Within r2SCAN, B on Zn's site in wurtzite ZnO (P63mc) (charge +1) is found to have an on-site force constant of B (softest direction) of 20.8 eV/Å², an on-site force constant of B (intermediate direction) of 20.8 eV/Å² and an on-site force constant of B (stiffest direction) of 21.2 eV/Å².

The band of the Si-O stretch of OH bonded to Si (mixed with the motion of the slab's own bonds; the higher in wavenumber of 2 such; one mode per cell) on 4H-SiC(0001) slab with one OH adsorbed on every first-layer Si atom (cell area 1.0 nm²) was studied in PBEsol (remark: not checked against measurements; an idealized termination), where its infrared intensity (per cell, field normal to the surface) equals 330 km/mol.

Within RPBE//rev-vdW-DF2, the reaction Mo(NH3)(Cp)* → Mo(NH2)(Cp)* + H* on Mo/N-terminated β-Mo2N(001) (remark: this method puts whole depositions too far uphill) is found to have a reaction energy (each species adsorbed separately) of -1.17 eV.

the reaction TiBr3* → TiBr2* + Br* on N/Ti-terminated TiN(100) was studied in optB88-vdW//rev-vdW-DF2 (remark: this method puts whole depositions too far uphill), where its reaction energy (each species adsorbed separately) equals 0.43 eV.

the gas-phase ion-pair formation e⁻ + nBuNH2 → nBu⁺ (rearranged) + NH2⁻ + e⁻ (parent molecule: butylamine) was studied in ωB97M-V//ωB97X-D3(BJ) (remark: not checked against measurements), where its thermochemical threshold energy at 0 K equals 9.89 eV.

The etch step COF2(g) → COF (on 1 O and 2 Sr) + F (on 3 Sr and 1 Ti) (COF2 breaking its C-F bond) on clean SrO-terminated (001) surface of tetragonal SrTiO₃ (1.21 nm² surface cell) was studied in r²SCAN+rVV10 (remark: not checked against measurements), where its reaction energy (from the separated reactants to the product) equals -4.07 eV.

the reaction Ru(dmbd)(CO)3* → Ru(CO)3* + dmbd* on Ru/Si-terminated CsCl-type RuSi(110) (dmbd: 2,3-dimethylbutadiene) was studied in harmonic transition-state theory on RPBE//rev-vdW-DF2 (remark: the path may rise further; only an estimate, as no saddle converged; the reactant is unbound in this method, so this means little), where its log10 of the forward rate constant in s⁻¹ (200 °C) equals 3.2, its log10 of the forward rate constant in s⁻¹ (300 °C) equals 4.7 and its log10 of the forward rate constant in s⁻¹ (400 °C) equals 5.7.

Within HSE06, Yb-doped wurtzite AlN with Yb on 4.17% of cation sites (relaxed lattice parameters and positions (zero stress), one Al₄₆Yb₂N₄₈ SQS, no configurational averaging) (remark: the same calculation in r2SCAN+rVV10 missed its lab check) is found to have an electromechanical coupling kt² of 8.0 %.

Within HSE06 + Boltzmann transport with a constant mean free path, NiAs-type RhTe (cell and coordinates from the r²SCAN meta-GGA) (remark: not checked against measurements) is found to have a transverse orbital magnetoresistance Δρ/ρ (averaged over three axes, with field times mean free path at 100 T nm) of 1.5 %, a transverse orbital magnetoresistance Δρ/ρ (averaged over three axes, with field times mean free path at 1000 T nm) of 36 %, a longitudinal orbital magnetoresistance Δρ/ρ (averaged over three axes, with field times mean free path at 100 T nm) of 0.66 % and a longitudinal orbital magnetoresistance Δρ/ρ (averaged over three axes, with field times mean free path at 1000 T nm) of 15 %.

Within HSE06, an interstitial H atom near the interface of a SiO₂ layer on Si(110) (7.7 Å into the Si from interface 1, bonded to 2 Si at charge +1, bonded to 1 Si at charge -1) (remark: one site in one model; a metastable level; this method missed its lab check) is found to have a vertical level above valence band of Si (charge +1 to 0) of 1.05 eV, a relaxation energy after the vertical transition (charge +1 to 0) of 0.08 eV, a vertical level above valence band of Si (charge 0 to +1) of 0.88 eV, a relaxation energy after the vertical transition (charge 0 to +1) of 0.08 eV and a mass-weighted displacement ΔQ between the charge states (+1/0) of 1.3 amu^½ Å.

Within r²SCAN+rVV10, rock salt Al0.67Sc0.33N with Be on 2.08% of the cation sites and O on 2.08% of the anion sites (stress-free, one quasi-random Al31Sc16BeN47O cell) (remark: this method missed its lab check) is found to have an energy relative to the wurtzite phase of 107.9 meV per formula unit.

Within TASK on r²SCAN geometries, the antiphase boundary on (110) in BAs (F-43m) (after sliding sideways from the ideal structure, under 2% tensile biaxial strain in the plane, repeated every 30 Å) (remark: not checked against measurements) is found to have a computed band gap without the fault of 1.448 eV.

gaseous Ni(C7H14NS2)2 (C7H14NS2 has SMILES CCCCN(CC)C(=S)[S-]) (from the crystal with space group P21/c, 2 formula units per primitive cell) was studied in r²SCAN on an unrelaxed geometry taken from a crystal, where its energy of the S = 1 state relative to the S = 0 state equals 98 kJ/mol.

Within RPBE on r²SCAN geometries, Si on Hf's site in HfN (Fm-3m) (remark: not checked against measurements) is found to have a solution energy (against bulk Si and bulk Hf) of 4.50 eV.

a two-atom system of uncharged Se and I in free space (lowest-lying state found, rV(r)/(Z_1Z_2) in atomic units) was studied in scalar-relativistic r²SCAN (remark: not checked against measurements), where its screening function (0.7 Å apart) equals 0.0240, its screening function (0.8 Å apart) equals 0.0167, its screening function (0.9 Å apart) equals 0.0116, its screening function (1 Å apart) equals 0.00830, its screening function (1.1 Å apart) equals 0.00604 and its screening function (1.2 Å apart) equals 0.00443.

Within RPBE//rev-vdW-DF2, Ni(PF3)3 adsorbed on Ni/Si-terminated NiSi(010) (axes b < a < c) (remark: the same calculation in rev-vdW-DF2 missed its lab check; the surface itself rearranges) is found to have a formation energy (against Ni(s), HF(g), PH3(g) and H2(g)) of -4.85 eV.

The etch step (*Si)GeHCl2 → *SiH + GeCl2(g) (GeCl2 leaving) on hydrogen-terminated silicon (111) with one Si-H bond per top-layer atom (1.15 nm² surface cell) was studied in HSE06-D3(BJ)//r²SCAN+rVV10 (remark: its k-points omit Γ, so the gap may be too wide), where its computed gap of the thin slab with its surface states (before the step) equals 1.85 eV, its highest occupied level of the slab (before the step, relative to vacuum) equals -5.78 eV, its lowest unoccupied level of the slab (before the step, relative to vacuum) equals -3.93 eV, its computed gap of the thin slab with its surface states (at the transition state) equals 1.83 eV, its computed gap of the thin slab with its surface states (after the step, with any gaseous product gone) equals 1.85 eV and its highest occupied level of the slab (after the step, with any gaseous product gone, relative to vacuum) equals -5.30 eV.

Within rev-vdW-DF2//r²SCAN+rVV10, the reaction Si2H6(g) → Si2H5* + H* (dissociative adsorption; Si2H5 goes to the Ge atom and H to the Si atom) at the two atoms of one dimer (bare Si and bare Ge) on otherwise H-terminated Si(001)-(2×1) (2.36 nm² surface cell) (remark: r2SCAN+rVV10 missed its lab check on barriers) is found to have an activation barrier (from the adsorbed state) of 0.29 eV, a transition-state energy (relative to the separated reactants) of -0.16 eV, a reverse barrier of 1.85 eV and an overall barrier (largest rise from any state to a later one) of 0.29 eV.

Within r²SCAN+rVV10, Mo(NtBu)2(NMe2)2 adsorbed on amorphous SiO2 with 4.1 F per nm² (coverage 0.69 per nm², intact) (remark: not checked against measurements; one small patch, and a learned potential made the glass; the surface is metastable, as it has a lower form) is found to have an adsorption energy (negative if bound) of -0.97 eV.

Within r²SCAN-D4//PBE0-D3(BJ), the gas-phase reaction Zr(MeCp)2Me(OMe) + NH3 → Zr(MeCp)2(NH2)(OMe) + CH4 (remark: not checked against measurements; the barrier from the reactants' complex may be much higher) is found to have an activation enthalpy at 298 K (one step, from separated reactants) of 75.1 kJ/mol.

Within PBEsol ΔSCF on r²SCAN+rVV10 geometries, an O atom (bonded to H and C) of intact adsorbed acetic acid on pristine InP (110) facet (adsorption density 0.68 nm⁻²) (remark: its lab check passed, but had no case like this; less sure, as electrons probably drifted into a level that the hole pulls down) is found to have a core-level O 1s binding energy (from the vacuum level of the adsorbate-free surface, calibrated to one measured line) of 538.69 eV.

Within r2SCAN, V_O containing one H in amorphous In_10Ga_1Zn_1O_x (In–H configuration (1.74 Å), 2.74 Å between H and the closest O, charge state q = -1) (remark: a learned potential made the glass; this method's wavenumbers just missed their lab check) is found to have a highest harmonic wavenumber of H of 1728 cm-1 and a Bader charge of H of -0.37 e.

Within r2SCAN, S substituting for Si at the coincidence interface of Si-terminated CoSi2(111) with bcc Ta(110) (substituting on the most open Si site, one solute atom per 1.22 nm², matched at 5:8 surface cells, rotated by 24.7°, Ta strained by 0.5% and -1.5%) (remark: not checked against measurements; an idealized interface, with no sites tried inside the Ta) is found to have a segregation energy from a substitutional site in bulk CoSi2 (negative if bound) of -0.92 eV.

the polar Pca2₁ phase of HfO₂ with 12.5 cat.% Sm and compensating vacancies on 3.12% of O sites (relaxed lattice parameters and positions (zero stress), one Hf₂₈Sm₄O₆₂ SQS, no configurational averaging) was studied in r²SCAN+rVV10 (remark: not checked against measurements), where its Hill bulk modulus equals 205 GPa and its Hill shear modulus equals 90 GPa.

Within PBEsol (partly with r²SCAN force constants) + T-matrix and Boltzmann transport, Sc on In's site in zinc-blende InAs (F-43m) (neutral, 1e20 defects/cm³) (remark: the same calculation in r2SCAN missed its lab check; the host's gap nearly or wholly closes in this functional) is found to have a lattice thermal conductivity at 300 K (with only the defect's mass change) of 17.6 W/(m K) and a lattice thermal conductivity at 300 K (with only the defect's force-constant change) of 13.2 W/(m K).

the aqueous cleavage of the Si-O bond of Si(NH2)(OH)2-OSiH3 (a cluster model of silicon oxynitride) by HF2⁻ (3 further explicit waters, etchant at 1 mol/L, associative path) was studied in PBE0-D3(BJ)/SMD//B3LYP-D4 (remark: this method missed its lab check; probably overstates the barrier, as another protonated group would leave first), where its Gibbs energy barrier at 25 °C (largest rise from the reactants or any minimum reached first) equals 63.5 kJ/mol and its log10 of the Eyring rate per bond in s⁻¹ (25 °C, 1 mol/L of etchant) equals 1.7.

Within TASK, H_i near the a-HfO₂/a-InGaZnO₄ interface (host a-HfO₂, depth from interface 1: 0.5 Å, bonded neighbors: 1 O at q = +1, 1 In and 1 Zn at q = -1) (remark: one site in one model; one charge is only metastable; the same calculation in HSE06 missed its lab check) is found to have a transition level above valence band of amorphous InGaZnO4 (+1/-1) of 3.01 eV.

a two-atom system of uncharged Na and La in free space (lowest state found, impact parameter b = 0, vs. E_cm) was studied in scalar-relativistic r²SCAN (remark: not checked against measurements), where its distance of closest approach (at 300 eV) equals 0.762 Å, its distance of closest approach (at 1000 eV) equals 0.524 Å and its distance of closest approach (at 3000 eV) equals 0.3519 Å.

Within BEEF-vdW + harmonic transition-state theory on rescaled rev-vdW-DF2 geometries and vibrations, outward O diffusion at NiAl(110) (Al/Ni termination) (10.0 O/nm² adlayer (7 per cell), initial state: weakest-bound atom at its most stable site up to 2.15 Å deep, final state: at its most stable surface site, others adsorbed throughout) (remark: not checked against measurements; the saddle leads to a state with another adatom moved) is found to have a log10 of the rate constant in s⁻¹ (200 °C) of 4.6, a log10 of the rate constant in s⁻¹ (300 °C) of 6.0 and a log10 of the rate constant in s⁻¹ (400 °C) of 7.0.

Within LDA, TiO₂ in the rutile structure with Ti partially replaced by Al and Ta (1 and 1, respectively, in 8 formula units) (SnO₂-clamped (110) epitaxial film, most stable arrangement identified, space group Cm, ideal rutile axis convention with a ≤ b) (remark: the same calculation in r2SCAN+rVV10 missed its lab check; functionals give different space groups; for one orientation of the dopants; the cell is polar, so this may be a frozen ferroelectric's response; r2SCAN+rVV10 missed a lab check of how strain shifts anatase's soft mode; undoped rutile TiO2 comes out much too soft) is found to have a soft-mode frequency along a of 49 cm-1, a soft-mode frequency along b of 49 cm-1, a soft-mode frequency along c of 132 cm-1, a soft-mode share of the ionic permittivity along a of 0.15, a soft-mode share of the ionic permittivity along b of 0.15 and a soft-mode share of the ionic permittivity along c of 0.45.

An O atom (bonded to 1 In and 3 Zn; 2.97 Å from the defect) at an O vacancy holding one H (charge +1; as H on metal; the missing O was bonded to 2 In and 2 Zn; nearest metals In at 2.1 Å, Zn at 2.2 Å, Zn at 2.6 Å, In at 2.6 Å and Zn at 3.3 Å) in amorphous In-Zn oxide (In:Zn = 2:1) was studied in HSE06 on r²SCAN geometries (remark: such values missed their lab check; a learned potential made the glass), where its quadrupole coupling C_Q of ¹⁷O equals -0.89 MHz.

A Ru atom (bonded to 7 C, and to Mo of the surface) of intact adsorbed tricarbonyl(1,3-cyclohexadiene)ruthenium on bare Mo(110) (coverage 0.89 per nm²) was studied in PBEsol ΔSCF on r²SCAN+rVV10 geometries (remark: its lab check passed, but had no case like this; its calibration, in a metal, may not carry over; less sure for a transition metal in a compound), where its core-level Ru 3d5/2 binding energy (from the Fermi level, calibrated to one measured line) equals 280.59 eV.